Computed values

When InGa3N4 in P-4m2, no. 115 (+1.2% isotropic strain within the (001) plane) is calculated with GFN1-xTB (tight binding), the volume is 14.0 Å³/atom.

When B4N3Sb in C2/m, no. 12 is calculated with rVV10, the density is 3.292 g/cm³, the mean distance to the nearest neighbour is 1.557 Å, the lattice constant a is 37.59 Å, the lattice constant b is 2.579 Å, the lattice constant c is 4.332 Å and the β of the conventional cell is 95.79 °.

We ran PBEsol+U on HfZrTi2O8 in I-4, no. 82 and found that its calculated smallest direct gap is 3.510 eV.

We ran GGA-PBEsol on EuPb3 in P4/mmm, no. 123 and found that its energy of formation is -0.46 eV/atom. When EuPb3 (AuCu3 type, Pm-3m) is measured, the formation enthalpy is -41.94 kcal/mol (298 K, DTA).